First-principles data

amorphous SiO2 bearing 4.1 fluorine atoms per square nanometer, C atom (bonded to H, C and N; one of 2 alike) of intact adsorbed imidazole, surface coverage 0.69 nm⁻²
functional: PBEsol ΔSCF on r2SCAN+rVV10 geometries
remark: not checked against measurements; one small patch, and a learned potential made the glass; the surface is metastable, as it has a lower form
core-level C 1s binding-energy shift (relative to C bonded to H, C and N in gaseous imidazole, a mean over 2 such atoms): 1.01 eV